Simulation summary

With HSE06 on r²SCAN geometries, we obtain for a Ga atom (bonded to 4 O at 1.81 to 1.85 Å) in amorphous In-Ga-Zn-O (In:Ga:Zn = 5:1:3) (pristine, quenched model 5) (remark: such values missed their lab check; a learned potential made the glass) a ⁷¹Ga quadrupolar coupling constant C_Q of -10.3 MHz.